Computed values

Crystal & Space group & Functional & Result \\
\hline
LaNiB$_3$O$_7$ & Cmme & DFT (r2SCAN) & mass per unit volume 5.20 g/cc; energy relative to competing phases -26 meV per atom; E$_{coh}$ per atom 6.63 eV/atom \\
Ca$_3$RuO$_6$ & P2$_1$/c & r²SCAN+U & mass per unit volume 4.16 g/cc; energy relative to competing phases 43 meV per atom; DOS at E$_F$ 0.11 per eV per atom \\
Mg2Al2Te2S3 & P-3m1 & r²SCAN+rVV10 & mass per unit volume 3.49 g/cc; energy relative to competing phases 34 meV per atom; E$_{coh}$ per atom 3.98 eV/atom \\
Hf2AgN (hafnium silver nitride) & P6_3/mmc, no. 194 & hybrid DFT (HSE06) & mass per unit volume 12.25 g/cc; energy relative to competing phases 102 meV per atom \\
Mg$_2$Rh$_5$GeB$_2$ & P4/mbm & DFT (r2SCAN) & mass per unit volume 8.62 g/cc; energy relative to competing phases -102 meV per atom; E$_{coh}$ per atom 5.37 eV/atom; DOS at E$_F$ 0.19 per eV per atom \\
CuCrP2Se6 & C2 & DFT (r2SCAN) & mass per unit volume 4.64 g/cc; energy relative to competing phases -13 meV per atom; E$_{coh}$ per atom 3.27 eV/atom \\
Y3Mg2Pd3 & P63/mcm & DFT (r2SCAN) & mass per unit volume 6.04 g/cc; energy relative to competing phases 19 meV per atom; E$_{coh}$ per atom 4.24 eV/atom; DOS at E$_F$ 0.72 per eV per atom \\
GaSiSe & R3m & r²SCAN+D4 & mass per unit volume 4.17 g/cc; DOS at E$_F$ 0.174 per eV per atom \\
Sn$_3$WO$_6$ & C2/c & r²SCAN+rVV10 & mass per unit volume 6.51 g/cc; energy relative to competing phases 205 meV per atom; E$_{coh}$ per atom 5.22 eV/atom \\
MgZn$_2$S$_3$ & Fdd2 & DFT (r2SCAN) & mass per unit volume 3.38 g/cc; energy relative to competing phases 21 meV per atom; E$_{coh}$ per atom 3.45 eV/atom \\
ordered InSb$_{0.5}$As$_{0.5}$ & P$\bar{4}$m2 & r²SCAN+rVV10 & mass per unit volume 5.65 g/cc; energy relative to competing phases 23 meV per atom; E$_{coh}$ per atom 3.05 eV/atom; DOS at E$_F$ 0.00 per eV per atom \\
Sc$_2$Fe$_3$Ir & R$\bar{3}$m & DFT (r2SCAN) & mass per unit volume 8.15 g/cc; energy relative to competing phases -20 meV per atom; E$_{coh}$ per atom 5.34 eV/atom; DOS at E$_F$ 0.38 per eV per atom \\
In3AsSe3 & Pmm2 & DFT (r2SCAN) & mass per unit volume 5.18 g/cc; energy relative to competing phases 13 meV per atom; E$_{coh}$ per atom 3.11 eV/atom \\
Ga$_2$SeO$_6$ & P4$_2$/mnm & r²SCAN+rVV10 & mass per unit volume 6.08 g/cc; energy relative to competing phases 31 meV per atom; E$_{coh}$ per atom 4.32 eV/atom \\
Ce$_3$Zn$_4$Si$_4$ & Immm & DFT (r2SCAN) & mass per unit volume 6.06 g/cc; energy relative to competing phases 9 meV per atom; E$_{coh}$ per atom 3.91 eV/atom; DOS at E$_F$ 0.47 per eV per atom \\
CaZn$_7$O$_8$ & Cm & hybrid DFT (HSE06) & mass per unit volume 5.18 g/cc; energy relative to competing phases 42 meV per atom \\